First-principles data

reaction Hf(cyclo[C(CH2)CHCHCHCH])(MeCp)* → Hf(MeCp)* + cyclo[C(CH2)CHCHCHCH]* on Si-terminated HfSi(210) (axes b < c < a) by rev-vdW-DF2 (remark: this method missed its lab check; an adsorbate's ring lies on the surface, and has nearly left its metal) -> forward activation barrier from the adsorbed reactant 0.83 eV
C54-TiSi2(111) surface step Ti(CH3)Cl3(a) → Ti(CH2)Cl3(a) + H(a) (Si-terminated, 3.7 N(CH3)2/nm² preadsorbed), slab area 1.36 × 10⁻¹⁴ cm² per cell by optB88-vdW//rev-vdW-DF2 (remark: the same calculation in rev-vdW-DF2 missed its lab check on clean surfaces' barriers; the barrier may be far too high, as the path may not begin at the reactant's lowest pose) -> forward activation barrier from the adsorbed reactant 1.42 eV, transition-state energy relative to the gas-phase reactant 0.68 eV
the reaction Al(hfac)* → Al* + hfac* on Al-terminated θ-CuAl2(001) precovered with 8.2 F per nm², 1.83 nm² cell, hfac: hexafluoroacetylacetonate by rev-vdW-DF2 (remark: this method missed its lab check on clean surfaces' barriers; the surface itself rearranges; the barrier may be too high, as the path starts above the reactants' lowest state; the layer rearranges into a higher form than its reference, and a lower one may exist; may include a further rebuilding of the surface) -> forward activation barrier from the adsorbed reactant 1.41 eV
Pt(CH3C(O)CHC(CH2)O)(acac)(ads) → Pt(acac)(ads) + CH3C(O)CHC(CH2)O(ads) on Pt(111), acac: acetylacetonate by optB88-vdW//rev-vdW-DF2 (remark: the same calculation in rev-vdW-DF2 missed its lab check; DFT didn't follow the whole path; the saddle is mainly another motion than the bond's breaking) -> forward activation barrier from the adsorbed reactant 1.09 eV
reaction Co(acac)2* → Co(CH3C(O)CHC(CH2)O)(acac)* + H* on Co/Si-terminated CoSi(100) precovered with 3.8 I per nm², 1.56 nm² cell, acac: acetylacetonate by optB88-vdW//rev-vdW-DF2 (remark: the same calculation in rev-vdW-DF2 missed its lab check on clean surfaces' barriers; a pose with a barely broken bond is lower; an adsorbed state may be short-lived; the barrier may be too high, as the path starts above the reactants' lowest state; the search may have missed a lower arrangement of the layer) -> forward activation barrier from the adsorbed reactant 1.42 eV
reaction MoO2(acac)2* → MoO2(acac)* + acac* on Mo(321) precovered with 5.4 CO per nm², 1.67 nm² cell, acac: acetylacetonate by RPBE//rev-vdW-DF2 (remark: the surface itself rearranges; the layer rearranges into a higher form than its reference, and a lower one may exist; DFT didn't follow the whole path) -> forward activation barrier from the adsorbed reactant 0.84 eV, transition-state energy relative to the gas-phase reactant -0.33 eV
CoCl2* → CoCl* + Cl* on the Si-terminated CoSi2(111) surface with 3.6 N(CH3)2/nm² preadsorbed, slab area 1.12 × 10⁻¹⁴ cm² per cell by RPBE//rev-vdW-DF2 (remark: the layer rearranges into a higher form than its reference, and a lower one may exist) -> forward activation barrier from the adsorbed reactant 0.30 eV, reverse barrier height, E_b,rev, from products at infinite separation on the surface 1.09 eV, transition-state energy relative to the gas-phase reactant -1.32 eV, transition-state energy relative to that on the clean surface, both referenced to the gas phase 0.74 eV
reaction HCOOH* → HCO* + OH* on Ru(10-15) precovered with 1.2 dmbd per nm², 1.69 nm² cell, dmbd: 2,3-dimethylbutadiene by rev-vdW-DF2 (remark: this method missed its lab check on clean surfaces' barriers; an adsorbed state may be short-lived) -> forward activation barrier from the adsorbed reactant 0.42 eV
the reaction Al(N(CH3)2)2(CH3)* → Al(N(CH3)2)(CH3)* + N(CH3)2* on Al-terminated D023-ZrAl3(110) by optB88-vdW//rev-vdW-DF2 (remark: the same calculation in rev-vdW-DF2 missed its lab check) -> forward activation barrier from the adsorbed reactant 0.63 eV, transition-state energy relative to the gas-phase reactant -2.21 eV
the reaction SiH3CH3* → SiH2CH3* + H* on Si-terminated tetragonal MoSi2(112) precovered with 4.0 PF3 per nm², 1.24 nm² cell by r2SCAN+rVV10//rev-vdW-DF2 (remark: the same calculation in rev-vdW-DF2 missed its lab check on clean surfaces' barriers; the surface itself rearranges; the layer rearranges into a lower form than its reference; the layer has a lower arrangement that the search missed; counts from the reactant's rearranged layer; the top may be too high, as its layer is in a higher form than the reactant's; the search may have missed a lower arrangement of the layer; only an estimate, as no saddle converged) -> forward activation barrier from the adsorbed reactant 0.88 eV
the reaction Ni(Me-amd)2* → Ni(Me-amd)* + Me-amd* on Ni(111), Me-amd: N,N'-dimethylacetamidinate by optB88-vdW//rev-vdW-DF2 (remark: the same calculation in rev-vdW-DF2 missed its lab check; the barrier may be too low, as DFT didn't follow the whole path) -> forward activation barrier from the adsorbed reactant 0.85 eV, transition-state energy relative to the gas-phase reactant -2.52 eV
reaction Rh(EtCp)(cod)* → Rh(cyclo[C(CHCH3)CHCHCHCH])(cod)* + H* on Rh(211), cod: 1,5-cyclooctadiene by optB88-vdW//rev-vdW-DF2 (remark: the same calculation in rev-vdW-DF2 missed its lab check; an adsorbate's ring lies on the surface, and has nearly left its metal) -> forward activation barrier from the adsorbed reactant 0.58 eV
elementary step CH3N(CH3)CH2CH2NCH3* + * → CH3N(CH3)CH2CH2NCH2* + H* on NiAl(100) with Al termination by RPBE//rev-vdW-DF2 (remark: the barrier may be too low, as DFT didn't follow the whole path) -> forward activation barrier from the adsorbed reactant 0.92 eV
reaction SiH2Cl2* → SiH2Cl* + Cl* on Ni-terminated δ-Ni2Si(100) (axes b < a < c) precovered with 5.7 Cl per nm², slab area 1.05 × 10⁻¹⁴ cm² per cell by RPBE//rev-vdW-DF2 (remark: the layer rearranges into a higher form than its reference, and a lower one may exist; the barrier may be too high, as the path starts above the reactants' lowest state) -> forward activation barrier from the adsorbed reactant 0.88 eV
reaction Ru(chd)(CO)3* → Ru(chd)(CO)2* + CO* on Al-terminated RuAl(100) precovered with 16.1 H per nm², 1.61 nm² cell, chd: 1,3-cyclohexadiene by RPBE//rev-vdW-DF2 (remark: the saddle has no imaginary mode on a rigid slab; the saddle is mainly another motion than the bond's breaking) -> forward activation barrier from the adsorbed reactant 0.77 eV, transition-state energy relative to the gas-phase reactant 0.78 eV, transition-state energy relative to that on the clean surface, both referenced to the gas phase -0.15 eV
reaction Ir(EtCp)(chd)* → Ir(cyclo[C(CHCH3)CHCHCHCH])(chd)* + H* on Ir(211), chd: 1,3-cyclohexadiene by optB88-vdW//rev-vdW-DF2 (remark: the same calculation in rev-vdW-DF2 missed its lab check; an adsorbate's ring lies on the surface, and has nearly left its metal; the saddle is mainly another motion than the bond's breaking) -> forward activation barrier from the adsorbed reactant 0.37 eV
elementary step CH3CHCH* + * → CH3CCH* + H* on Ni2Al3(10-11) with Al termination by rev-vdW-DF2 (remark: this method missed its lab check) -> forward activation barrier from the adsorbed reactant 0.51 eV
elementary step *Hf(NH2)F → *Hf(HF)(NH) on the Hf/N-terminated (100) surface of HfN by rev-vdW-DF2 (remark: this method missed its lab check; the path's real top is probably higher; probably too high; only an estimate, as no saddle converged; a reactant or product has no intact minimum) -> forward activation barrier from the adsorbed reactant 2.84 eV
elementary step Co(CO)3(NO)* → Co(CO)3* + NO* on CoAl(110) (Al/Co termination) precovered with 4.4 CH3 per nm², slab area 0.91 × 10⁻¹⁴ cm² per cell by r2SCAN+rVV10//rev-vdW-DF2 (remark: the same calculation in rev-vdW-DF2 missed its lab check on clean surfaces' barriers; the layer rearranges into a higher form than its reference, and a lower one may exist; the barrier may be too high, as the path starts above the reactants' lowest state; the saddle has no imaginary mode on a rigid slab; the energy of spin polarization is rev-vdW-DF2's; the slab's lower magnetic state isn't used) -> forward activation barrier from the adsorbed reactant 0.84 eV
surface reaction SiH2I(ads) → SiHI(ads) + H(ads) on ScSi(010) with mixed Sc/Si termination (c < a < b) by rev-vdW-DF2 (remark: this method missed its lab check; a bond is so stretched that an adsorbate may be little more than its pieces; the barrier may be far too high, as the path may not begin at the reactant's lowest pose; only an estimate, as no saddle converged; a reactant or product has no intact minimum) -> forward activation barrier from the adsorbed reactant 0.29 eV
the reaction WO(C6H6)* → WO* + C6H6* on W(110) by r2SCAN+rVV10//rev-vdW-DF2 (remark: the same calculation in rev-vdW-DF2 missed its lab check; an adsorbate's ring lies on the surface, and has nearly left its metal) -> forward activation barrier from the adsorbed reactant 1.07 eV
reaction Sc(MeCp)3* → Sc(cyclo[C(CH2)CHCHCHCH])(MeCp)2* + H* on Al/Sc-terminated Al3Sc(111) precovered with 2.0 (MeCp) per nm², slab area 2.03 × 10⁻¹⁴ cm² per cell by rev-vdW-DF2 (remark: this method missed its lab check on clean surfaces' barriers; the surface itself rearranges) -> forward activation barrier from the adsorbed reactant 1.00 eV, transition-state energy relative to that on the clean surface, both referenced to the gas phase 0.39 eV
hydrogen transfer from adsorbed Ta(CH3)2(NH2)Cl2 to the N-terminated ε-TaN(10-11) surface to form adsorbed Ta(CH3)2(NH)Cl2 by optB88-vdW//rev-vdW-DF2 (remark: the same calculation in rev-vdW-DF2 missed its lab check; a bond is so stretched that an adsorbate may be little more than its pieces; the barrier may be far too high, as the path may not begin at the reactant's lowest pose) -> forward activation barrier from the adsorbed reactant 1.33 eV
SiH3N(CH3)2* → SiH2N(CH3)2* + H* on I-precovered, Si-terminated TaSi2(10-12) (6.5 I/nm²), slab area 1.53 × 10⁻¹⁴ cm² per cell by rev-vdW-DF2 (remark: this method missed its lab check on clean surfaces' barriers; the surface itself rearranges; an adsorbed state may be short-lived; it may split as it lands; the search may have missed a lower arrangement of the layer) -> forward activation barrier from the adsorbed reactant 1.73 eV
SiCl4(ads) → SiCl3(ads) + Cl(ads) on WSi2(112) (tetragonal, Si termination, Br precoverage 6.4 nm⁻²), slab area 1.24 × 10⁻¹⁴ cm² per cell by r2SCAN+rVV10//rev-vdW-DF2 (remark: the same calculation in rev-vdW-DF2 missed its lab check on clean surfaces' barriers; the surface itself rearranges; the layer rearranges into a lower form than its reference; the layer has a lower arrangement that the search missed; counts from the reactant's rearranged layer; the top may be too high, as its layer is in a higher form than the reactant's) -> forward activation barrier from the adsorbed reactant 1.93 eV